MoCl5 adsorbed on a full inhibitor layer of aniline (bound by aniline + OH* → C6H6N* + H2O; 4.6 per nm²) on hydroxylated monoclinic HfO2(-111), with 2.3 terminal OH and 2.3 bridging OH per nm² (1.31 nm² cell) was studied in transition-state theory on r2SCAN+rVV10 (remark: not checked against measurements; with estimated vibrations), where its Arrhenius activation energy of molecular desorption at 400 °C equals 0.53 eV, its log₁₀ of the Arrhenius prefactor for desorption of the intact molecule, in s⁻¹, at 400 °C equals 16.5, its common logarithm of k_des in s⁻¹ for the molecularly adsorbed species leaving intact at 250 °C equals 11.4 and its common logarithm of k_des in s⁻¹ for the molecularly adsorbed species leaving intact at 400 °C equals 12.6.